DFT results

- CrFeAs2 (space group Pmc21): SevenNet-l3i5 (machine-learned potential) (remark: doubtful: it relaxed to a cell whose proportions differ from the given one's by over 8%) enthalpy of formation -0.24 eV per atom
- NbHf5C2N4 (space group P-3m1), Hf-site Zr (Zr_Hf) (site 1 of 3), 6.67% Zr: revPBE electronic density of states near the Fermi level (within about 0.4 eV) 0.270 states/eV per atom
- AlScN2 (space group R3m), neutral Al-site vacancy (V_Al), 28-atom cell: LDA net spin magnetisation per cell 3 μB, max. atomic spin moment m_s 0.715 μB
- BVS4 (space group I-4): r2SCAN (remark: doubtful: it includes the strain energy of another functional's geometry) enthalpy of formation -0.53 eV per atom